Computed values

T-phase (P42/nmc) Hf$_{0.5}$Zr$_{0.5}$O$_2$ (101) film with 6 layers of metal ions and vacuum on both sides, layered order with alternate Hf and Zr planes, 3.6 × 3.6 × 5.2 Å reference cell for indices, 1×2 in-plane repeat, no surface passivation / LDA on r2SCAN+rVV10 geometries (remark: not checked against measurements) / surface energy σ (mean of both faces) 1.42 J m⁻² / relative energy with the bulk monoclinic (P21/c) phase set to zero 418.3 meV per cation / energy of the parent bulk crystal relative to the bulk monoclinic (P21/c) phase 84.7 meV per cation / vacuum-level difference ΔE$_{vac}$ between the two sides (absolute value) 0.03 eV
the gas-phase dissociative electron attachment e⁻ + Ir(Me-amd)(C2H4)2 → Ir(C2H4)2 + Me-amd⁻, Me-amd: N,N'-dimethylacetamidinato / ωB97M-V//ωB97X-D3(BJ) (remark: not checked against measurements) / thermodynamic threshold energy at 0 K 1.73 eV
Ru substituting for Ir at the Σ5 (310)[001] symmetric tilt grain boundary in IrAl with the CsCl structure, solute concentration at the boundary of 1 atom/0.85 nm² / RPBE (remark: not checked against measurements) / Rice-Wang strengthening energy per solute atom (positive = strengthening, negative = embrittling), solute in its most stable site on either fracture surface 0.41 eV
gas-phase dissociation SiMeF⁻ → SiF + CH3⁻ / ωB97M-V//ωB97X-D3(BJ) (remark: not checked against measurements) / D(0 K) 3.50 eV
α-aluminum oxide [R$\bar{3}$c], Rh dopant on an Al site, M$_{tot}$ = 2 μ_B at q = +2, M$_{tot}$ = 1 μ_B at q = +1 / HSE06 (remark: such values missed their lab check) / free-to-bound emission linewidth at 0 K (electron capture in charge state +2) 0.68 eV
aqueous cleavage of the Si-O bond of Si(OH)2-O in the ring Si(OH)2O(SiH2O)3 (a cluster model of SiO2) by OH⁻, associative pathway, 3 additional explicit waters, etchant concentration 1 mol/L / ωB97M-V/C-PCM//B3LYP-D4 (remark: this method missed its lab check) / Gibbs free energy of association of the separated reactants into the reactant complex at 25 °C -23.7 kJ mol⁻¹ / ΔG$_{TS1}$ referenced to the separate reactants (Si–O bond making and H transfer, T = 25 °C) 35.4 kJ mol⁻¹ / free energy ΔG of the reaction intermediate referenced to infinitely separated reactants (adduct, 25 °C) 3.2 kJ mol⁻¹ / Gibbs free energy of TS2 (Si–O bond cleavage) relative to the separated reactants at 25 °C 21.6 kJ mol⁻¹ / ΔG of the product complex vs. separated reactants (25 °C) -18.1 kJ mol⁻¹
(10$\bar{1}$4)-oriented CoCl$_2$ surface, reaction Co(Me2amd)* + Cl* + H(Me2amd)(g) → Co(Me2amd)2* + HCl(g) (Me2amd = N,N'-dimethylacetamidinate) at a top Co atom (originally bonded to 5 Cl), A = 1.49 nm² per surface cell / HSE06-D3(BJ)//r2SCAN+rVV10 (remark: not checked against measurements; another spin state is close in energy) / reaction energy for uptake of the ligand 0.54 eV
formation of CH$_4$* and Al* from Al(CH$_3$)* and H* on Mo(321) / optB88-vdW//rev-vdW-DF2 (remark: the same calculation in rev-vdW-DF2 missed its lab check; a lower path, on which other bonds change too, may exist) / energy barrier measured from the isolated adsorbed reactants 1.88 eV